First-principles data

Q: What does r2SCAN meta-GGA give for Cu2CdGeSe2S2 [Fmm2]?
A: The maximum squared thickness-shear coupling factor is 1.2 %, the max. e31,f (clamped film) is 0.18 C/m2 and the maximum piezoelectric energy-harvesting figure of merit (FOM) is 0.3 GPa.

Task: estimate the r2SCAN meta-GGA result for tetragonal CuAlGeS$_{4}$ [I$\bar{4}$].
Answer: maximum squared thickness-shear coupling factor 0.4 %, max. e31,f (clamped film) 0.13 C/m2 and maximum piezoelectric energy-harvesting figure of merit (FOM) 0.22 GPa

Task: estimate the r2SCAN meta-GGA result for orthorhombic ordered Hg$_{0.5}$Zn$_{0.5}$S [Pmn2$_{1}$].
Answer: maximum squared thickness-shear coupling factor 3.5 %, max. e31,f (clamped film) 0.51 C/m2 and maximum piezoelectric energy-harvesting figure of merit (FOM) 2.0 GPa

Task: estimate the r2SCAN meta-GGA result for hexagonal Ba$_{3}$MgTiWO$_{9}$ [P6$_{3}$mc].
Answer: maximum squared thickness-shear coupling factor 0.1 %, max. e31,f (clamped film) 0.12 C/m2 and maximum piezoelectric energy-harvesting figure of merit (FOM) 0.08 GPa

Task: estimate the r2SCAN+rVV10 and r2SCAN result for rhombohedral LaY$_{2}$ScSe$_{6}$ [R3].
Answer: maximum squared thickness-shear coupling factor 0.9 %, max. e31,f (clamped film) 0.26 C/m2 and maximum piezoelectric energy-harvesting figure of merit (FOM) 0.44 GPa

Task: estimate the r2SCAN meta-GGA result for orthorhombic Ca$_{2}$ZnAs$_{2}$ [Cmc2$_{1}$].
Answer: maximum squared thickness-shear coupling factor 11.8 %, max. e31,f (clamped film) 1.06 C/m2 and maximum piezoelectric energy-harvesting figure of merit (FOM) 7.1 GPa

Task: estimate the r2SCAN+rVV10 and r2SCAN result for K2HgSnSe4 [I-42m].
Answer: maximum squared thickness-shear coupling factor 2.0 %, max. e31,f (clamped film) 0.19 C/m2 and maximum piezoelectric energy-harvesting figure of merit (FOM) 0.39 GPa

Q: What does r2SCAN+rVV10 and r2SCAN give for monoclinic Ga$_{3}$AsTe$_{2}$Se [Cm]?
A: The maximum squared thickness-shear coupling factor is 0.9 %, the max. e31,f (clamped film) is 0.12 C/m2 and the maximum piezoelectric energy-harvesting figure of merit (FOM) is 0.13 GPa.